## a-InGaZnO (In:Ga:Zn = 2:1:3), Zn atom (bonded to 4 O; to 6 O without the defect; 3.15 Å from the defect) at interstitial H (charge -1; as a hydroxyl; nearest metals In at 2.5 Å, Zn at 2.7 Å, In at 2.8 Å, In at 2.8 Å and In at 3.1 Å)
LAK on r²SCAN geometries results
remark: such values missed their lab check; a learned potential made the glass; it may ionize in a larger cell; metals trap two of the electrons, and in HSE06 such forms are almost never as stable as charge +1; includes a lasting rearrangement of the glass
⁶⁷Zn C_Q: -17.5 MHz

## amorphous In-Zn-O with In:Zn = 1:2, Zn atom (bonded to 3 O; to 4 O without the defect; 2.28 Å from the defect) at an O vacancy holding one H (charge -1; as H on metal; the missing O was bonded to 1 In and 3 Zn; nearest metals In at 1.9 Å, Zn at 1.9 Å, Zn at 2.3 Å, Zn at 2.4 Å and Zn at 3.6 Å)
LAK on r²SCAN geometries results
remark: such values missed their lab check; a learned potential made the glass; it may ionize in a larger cell; metals trap two of the electrons, and in HSE06 such forms are almost never as stable as charge +1
⁶⁷Zn C_Q: 21.8 MHz

## a-InGaZnO (In:Ga:Zn = 2:1:1), Zn atom (bonded to 4 O; 3.86 Å from the defect) at interstitial H (charge -1; as H on metal; nearest metals Zn at 1.7 Å, Zn at 1.8 Å, In at 2.1 Å, In at 3.1 Å and In at 3.3 Å)
DFT (r2SCAN) results
remark: such values missed their lab check; a learned potential made the glass; usually not the lowest form at this charge
⁶⁷Zn C_Q: 30.7 MHz
quadrupolar asymmetry parameter ηQ: 0.35

## low-density amorphous InGaZnO4 (4.75 g/cm³), Zn atom (bonded to 4 O at 1.92 to 2.04 Å), defect-free, melt-quenched sample 7
LAK on r²SCAN geometries results
remark: such values missed their lab check; a learned potential made the glass
⁶⁷Zn C_Q: -16.0 MHz

## amorphous In-Ga-Zn oxide (In:Ga:Zn = 1:2:1), Zn atom (neighbours O at 1.90 and 1.90 Å; H at 1.61 Å; nearest metal Zn at 2.89 Å; 1.61 Å from the defect) at an O vacancy holding two H (charge 0; as two H on metals; the missing O was bonded to 1 Ga and 3 Zn; nearest metals Zn at 1.7 Å, Zn at 1.9 Å, Zn at 1.9 Å, Ga at 2.4 Å and In at 3.5 Å)
DFT (r2SCAN) results
remark: such values missed their lab check; a learned potential made the glass; includes a lasting rearrangement of the glass
⁶⁷Zn C_Q: 49.2 MHz
quadrupolar asymmetry parameter ηQ: 0.20

## amorphous In-Ga-Zn oxide (In:Ga:Zn = 1:1:2), Zn atom (bonded to 4 O; to 5 O without the defect; 2.58 Å from the defect) at an O vacancy holding two H (charge +2; as one H on metal and a hydroxyl; the missing O was bonded to 1 In and 3 Zn; nearest metals Zn at 2.0 Å, Zn at 2.0 Å, In at 2.1 Å, Zn at 2.4 Å and Zn at 3.6 Å)
DFT (r2SCAN) results
remark: such values missed their lab check; a learned potential made the glass
⁶⁷Zn C_Q: -26.0 MHz
quadrupolar asymmetry parameter ηQ: 0.84

## amorphous In-Zn-O with In:Zn = 1:3, Zn atom (bonded to 5 O; 3.68 Å from the defect) at interstitial H (charge -1; as H on metal; nearest metals Zn at 1.6 Å, Zn at 1.8 Å, In at 2.2 Å, Zn at 2.6 Å and Zn at 3.4 Å)
HSE06 on r²SCAN geometries results
remark: such values missed their lab check; a learned potential made the glass; usually not the lowest form at this charge; includes a lasting rearrangement of the glass
⁶⁷Zn C_Q: -16.3 MHz

## amorphous In-Zn-O with In:Zn = 2:1, Zn atom (bonded to 4 O; 2.45 Å from the defect) at interstitial H (charge +1; as a hydroxyl; nearest metals Zn at 2.4 Å, Zn at 2.5 Å, In at 2.6 Å, In at 2.7 Å and In at 2.9 Å)
HSE06 on r²SCAN geometries results
remark: such values missed their lab check; a learned potential made the glass
⁶⁷Zn C_Q: 18.4 MHz

## amorphous Ga-Zn-O with Ga:Zn = 1:2, Zn atom (bonded to 4 O; 3.86 Å from the defect) at an O vacancy (charge +2; the missing O was bonded to 1 Ga and 2 Zn; nearest metals Zn at 2.5 Å, Zn at 2.5 Å, Ga at 2.9 Å, Ga at 3.1 Å and Ga at 3.4 Å)
DFT (r2SCAN) results
remark: such values missed their lab check; a learned potential made the glass; includes a lasting rearrangement of the glass
⁶⁷Zn C_Q: 28.4 MHz
quadrupolar asymmetry parameter ηQ: 0.67

## a-InGaZnO (In:Ga:Zn = 1:3:6), Zn atom (bonded to 3 O; to 4 O without the defect; 2.88 Å from the defect) at interstitial H (charge -1; as a hydroxyl; nearest metals Zn at 2.5 Å, Ga at 2.5 Å, In at 2.6 Å, Zn at 2.6 Å and Zn at 2.9 Å)
HSE06 on r²SCAN geometries results
remark: such values missed their lab check; a learned potential made the glass; metals trap two of the electrons, and in HSE06 such forms are almost never as stable as charge +1; includes a lasting rearrangement of the glass
⁶⁷Zn C_Q: 21.5 MHz

## a-InGaZnO (In:Ga:Zn = 1:3:2), Zn atom (with a share of the trapped electrons; neighbours O at 1.99, 2.08 and 2.16 Å; nearest metal Ga at 2.52 Å; 1.64 Å from the defect) at an O vacancy (charge 0; the missing O was bonded to 1 In, 1 Ga and 1 Zn; nearest metals Ga at 1.4 Å, Zn at 1.6 Å, In at 2.4 Å, Ga at 3.1 Å and In at 3.4 Å)
DFT (r2SCAN) results
remark: such values missed their lab check; a learned potential made the glass
⁶⁷Zn C_Q: -19.7 MHz
quadrupolar asymmetry parameter ηQ: 0.56

## a-InGaZnO (In:Ga:Zn = 1:1:4), Zn atom (bonded to 3 O and 1 H; to 4 O without the defect; 1.69 Å from the defect) at an O vacancy holding two H (charge +2; as one H on metal and a hydroxyl; the missing O was bonded to 1 In and 3 Zn; nearest metals Zn at 1.9 Å, Zn at 2.0 Å, Zn at 2.4 Å, In at 2.6 Å and Ga at 3.1 Å)
DFT (r2SCAN) results
remark: such values missed their lab check; a learned potential made the glass
⁶⁷Zn C_Q: 20.8 MHz
quadrupolar asymmetry parameter ηQ: 0.46

## a-InGaZnO (In:Ga:Zn = 4:2:3), Zn atom (bonded to 4 O; 2.47 Å from the defect) at interstitial H (charge -1; as a hydroxyl; nearest metals Zn at 2.5 Å, Zn at 2.5 Å, In at 2.6 Å, In at 2.9 Å and In at 3.0 Å)
DFT (r2SCAN) results
remark: such values missed their lab check; a learned potential made the glass; it may ionize in a larger cell; metals trap two of the electrons, and in HSE06 such forms are almost never as stable as charge +1
⁶⁷Zn C_Q: -15.3 MHz
quadrupolar asymmetry parameter ηQ: 0.61

## a-InGaZnO (In:Ga:Zn = 5:1:3), Zn atom (bonded to 5 O; 3.33 Å from the defect) at interstitial H (charge -1; as H on metal; nearest metals In at 1.9 Å, In at 1.9 Å, In at 2.5 Å, In at 2.8 Å and Zn at 3.3 Å)
HSE06 on r²SCAN geometries results
remark: such values missed their lab check; a learned potential made the glass; usually not the lowest form at this charge
⁶⁷Zn C_Q: -23.8 MHz

## amorphous In-Ga-Zn oxide (In:Ga:Zn = 4:1:1), Zn atom (bonded to 5 O; to 4 O without the defect; 2.64 Å from the defect) at interstitial H (charge -1; as a hydroxyl; nearest metals In at 2.5 Å, Zn at 2.6 Å, In at 2.7 Å, In at 2.7 Å and In at 3.0 Å)
DFT (r2SCAN) results
remark: such values missed their lab check; a learned potential made the glass; it may ionize in a larger cell; metals trap two of the electrons, and in HSE06 such forms are almost never as stable as charge +1
⁶⁷Zn C_Q: -23.7 MHz
quadrupolar asymmetry parameter ηQ: 0.29

## amorphous In-Ga-Zn oxide (In:Ga:Zn = 2:2:1), Zn atom (bonded to 4 O at 1.92 to 2.05 Å), defect-free, quenched sample 7
r²SCAN with semicore states results
remark: such values missed their lab check; a learned potential made the glass; the sign means little, as η is near 1
⁶⁷Zn C_Q: -22.4 MHz

## amorphous Ga-Zn-O with Ga:Zn = 1:1, Zn atom (bonded to 4 O at 1.89 to 2.46 Å), defect-free, melt-quenched sample 1
r²SCAN with semicore states results
remark: such values missed their lab check; a learned potential made the glass
⁶⁷Zn C_Q: 44.8 MHz

## amorphous In-Zn-O with In:Zn = 1:1, Zn atom (bonded to 4 O; 3.48 Å from the defect) at an O vacancy holding one H (charge -1; as H on metal; the missing O was bonded to 2 In and 1 Zn; nearest metals In at 1.6 Å, In at 1.8 Å, Zn at 2.3 Å, In at 3.2 Å and In at 3.3 Å)
DFT (r2SCAN) results
remark: such values missed their lab check; a learned potential made the glass; the structure isn't a minimum in HSE06; it may ionize in a larger cell; metals trap two of the electrons, and in HSE06 such forms are almost never as stable as charge +1
⁶⁷Zn C_Q: -22.8 MHz
quadrupolar asymmetry parameter ηQ: 0.88

## a-InGaZnO (In:Ga:Zn = 3:1:1), Zn atom (bonded to 5 O; to 4 O without the defect; 3.68 Å from the defect) at an O vacancy holding one H (charge -1; as H on metal; the missing O was bonded to 2 In and 1 Zn; nearest metals In at 1.6 Å, In at 2.1 Å, In at 2.2 Å, Zn at 2.6 Å and Zn at 3.1 Å)
HSE06 on r²SCAN geometries results
remark: such values missed their lab check; a learned potential made the glass; it may ionize in a larger cell; metals trap two of the electrons, and in HSE06 such forms are almost never as stable as charge +1
⁶⁷Zn C_Q: -16.0 MHz

## a-InGaZnO (In:Ga:Zn = 5:1:6), Zn atom (bonded to 5 O; 3.88 Å from the defect) at interstitial H (charge -1; as H on metal; nearest metals Ga at 1.6 Å, Ga at 2.4 Å, Zn at 2.4 Å, Zn at 2.9 Å and In at 3.2 Å)
LAK on r²SCAN geometries results
remark: such values missed their lab check; a learned potential made the glass; usually not the lowest form at this charge; the sign means little, as η is near 1
⁶⁷Zn C_Q: 27.0 MHz

## amorphous In-Zn-O with In:Zn = 1:5, Zn atom (bonded to 4 O; 3.07 Å from the defect) at an O vacancy holding two H (charge 0; as two H on metals; the missing O was bonded to 1 In and 3 Zn; nearest metals Zn at 2.0 Å, Zn at 2.1 Å, In at 2.4 Å, Zn at 2.6 Å and Zn at 2.6 Å)
LAK on r²SCAN geometries results
remark: such values missed their lab check; a learned potential made the glass
⁶⁷Zn C_Q: 20.8 MHz

## a-InGaZnO (In:Ga:Zn = 3:2:1), Zn atom (bonded to 5 O; 2.47 Å from the defect) at interstitial H (charge -1; as a hydroxyl; nearest metals Zn at 2.5 Å, Ga at 2.5 Å, In at 2.7 Å, In at 2.8 Å and Ga at 3.0 Å)
LAK on r²SCAN geometries results
remark: such values missed their lab check; a learned potential made the glass; metals trap two of the electrons, and in HSE06 such forms are almost never as stable as charge +1
⁶⁷Zn C_Q: -16.7 MHz